First-principles data

## CaInN21OP12 in #11
r2SCAN+rVV10 results
volume: 10.7 Å³ per atom